Calculated properties

the reaction IrCl(CO)3* → Ir(CO)3* + Cl* on Ir(111) precovered with 7.8 Si per nm², 1.03 nm² cell | harmonic transition-state theory on optB88-vdW//rev-vdW-DF2 (remark: the same calculation in rev-vdW-DF2 missed its lab check on clean surfaces' barriers; a bond is so stretched that an adsorbate may be little more than its pieces; it may split as it lands; the surface itself rearranges; may be too fast, as any rise to the separated fragments isn't counted) | log10 k_f(200 °C) in s⁻¹ 12.5 | log10 k_f(300 °C) in s⁻¹ 12.5 | log10 k_f(400 °C) in s⁻¹ 12.5
cyclo[CCHCHCHCHCH]* + * → cyclo[CCCHCHCHCH]* + H* over Rh(100) | harmonic transition-state theory on r2SCAN+rVV10//rev-vdW-DF2 (remark: the same calculation in rev-vdW-DF2 missed its lab check on barriers) | log10 k_f(200 °C) in s⁻¹ 8.9 | log10 k_f(300 °C) in s⁻¹ 9.7 | log10 k_f(400 °C) in s⁻¹ 10.3 | base-10 logarithm of the per-site reverse rate constant in s⁻¹ at 300 °C and unit coverages 7.7
reaction AlH3(N(CH3)3)* → AlH3* + N(CH3)3* on Al/Ni-terminated NiAl(110) precovered with 3.0 (EtCp) per nm², in-plane cell area 1.64 nm² | harmonic transition-state theory on r2SCAN+rVV10//rev-vdW-DF2 (remark: the same calculation in rev-vdW-DF2 missed its lab check on clean surfaces' barriers; the layer rearranges into a higher form than its reference, and a lower one may exist; only an estimate, as no saddle converged; may be too fast, as any rise to the separated fragments isn't counted) | log10 k_f(200 °C) in s⁻¹ 5.9 | log10 k_f(300 °C) in s⁻¹ 7.0 | log10 k_f(400 °C) in s⁻¹ 7.7
reaction CH3C(CH2)CH2* → tmm* + H* on Al/Ru-terminated RuAl(110), tmm: trimethylenemethane | harmonic transition-state theory on optB88-vdW//rev-vdW-DF2 (remark: the same calculation in rev-vdW-DF2 missed its lab check on barriers; a stray imaginary mode, so a lower structure may lie near) | log10 k_f(200 °C) in s⁻¹ 7.4 | log10 k_f(300 °C) in s⁻¹ 8.5 | log10 k_f(400 °C) in s⁻¹ 9.2 | base-10 logarithm of the per-site reverse rate constant in s⁻¹ at 300 °C and unit coverages 7.2
the reaction HfH(NH)F* → Hf(NH)F* + H* on Hf/N-terminated HfN(100) | harmonic transition-state theory on RPBE//rev-vdW-DF2 | log10 k_f(200 °C) in s⁻¹ 1.7 | log10 k_f(300 °C) in s⁻¹ 3.6 | log10 k_f(400 °C) in s⁻¹ 5.0 | base-10 logarithm of the per-site reverse rate constant in s⁻¹ at 300 °C and unit coverages 8.6
reaction Ru(C6H6)(chd)* → Ru(chd)* + C6H6* on Ru(10-11), chd: 1,3-cyclohexadiene | harmonic transition-state theory on r2SCAN+rVV10//rev-vdW-DF2 (remark: the same calculation in rev-vdW-DF2 missed its lab check on barriers; the path may rise further; only an estimate, as no saddle converged; further bonds break past the saddle) | log10 k_f(200 °C) in s⁻¹ 8.2 | log10 k_f(300 °C) in s⁻¹ 9.0 | log10 k_f(400 °C) in s⁻¹ 9.5 | log10 of the probability of reaction per surface impingement from the gas at 300 °C 0.0
reaction Al(CH3)2Cl* → Al(CH3)2* + Cl* on Al-terminated θ-CuAl2(001) precovered with 2.2 hfac per nm², 1.83 nm² cell, hfac: hexafluoroacetylacetonate | harmonic transition-state theory on optB88-vdW//rev-vdW-DF2 (remark: the same calculation in rev-vdW-DF2 missed its lab check on clean surfaces' barriers; the layer rearranges into a lower form than its reference; the layer has a lower arrangement that the search missed; the surface itself rearranges; counts from the reactant's rearranged layer; the top may be too high, as its layer is in a higher form than the reactant's; the search may have missed a lower arrangement of the layer; may be too fast, as any rise to the separated fragments isn't counted) | log10 k_f(200 °C) in s⁻¹ 7.3 | log10 k_f(300 °C) in s⁻¹ 8.3 | log10 k_f(400 °C) in s⁻¹ 9.0
decomposition of surface-bound Mo(CH2CHCH2)4 to surface-bound Mo(CH2CHCH2)3(CH2CHCH) and H on Mo(110) with 11.4 coadsorbed O atoms per nm², in-plane cell area 1.75 nm² | harmonic transition-state theory on r2SCAN+rVV10//rev-vdW-DF2 (remark: the same calculation in rev-vdW-DF2 missed its lab check on clean surfaces' barriers; the layer has a lower arrangement that the search missed; the layer rearranges into a higher form than its reference, and a lower one may exist; a lower path may have been missed; may be too fast, as any rise to the separated fragments isn't counted) | log10 k_f(200 °C) in s⁻¹ 0.5 | log10 k_f(300 °C) in s⁻¹ 2.8 | log10 k_f(400 °C) in s⁻¹ 4.3 | decadic logarithm of the reactive sticking coefficient at 300 °C in the absence of blocking by the layer -3.0
H transfer from adsorbed CH3CCH2 to the Si/Ti-terminated C54-TiSi2(131) surface (unit cell with a < b < c) to give CH3CCH* and H* | harmonic transition-state theory on r2SCAN+rVV10//rev-vdW-DF2 (remark: the same calculation in rev-vdW-DF2 missed its lab check on barriers) | log10 k_f(200 °C) in s⁻¹ 9.2 | log10 k_f(300 °C) in s⁻¹ 9.9 | log10 k_f(400 °C) in s⁻¹ 10.5 | base-10 logarithm of the per-site reverse rate constant in s⁻¹ at 300 °C and unit coverages 8.3
reaction SiH3N(CH3)2* → SiH2N(CH3)2* + H* on Si-terminated PtSi(011) (axes b < a < c) precovered with 3.8 CH3 per nm², in-plane cell area 1.58 nm² | harmonic transition-state theory on RPBE//rev-vdW-DF2 (remark: may be too fast, as any rise to the separated fragments isn't counted; the reactant is unbound in this method, so this means little) | log10 k_f(200 °C) in s⁻¹ 7.4 | log10 k_f(300 °C) in s⁻¹ 8.2 | log10 k_f(400 °C) in s⁻¹ 8.8
the reaction ScCp3* → Sc(cyclo[CCHCHCHCH])Cp2* + H* on Al/Sc-terminated Al3Sc(111) precovered with 10.3 Sc per nm², 2.03 nm² cell | harmonic transition-state theory on RPBE//rev-vdW-DF2 (remark: an adsorbed state may be short-lived; it may split as it lands; the barrier may be far too high, as the top wasn't joined to the reactant; no saddle, as the path falls straight to the products; may be too fast, as any rise to the separated fragments isn't counted; further bonds break past the saddle) | log10 k_f(200 °C) in s⁻¹ 13.0 | log10 k_f(300 °C) in s⁻¹ 13.1 | log10 k_f(400 °C) in s⁻¹ 13.1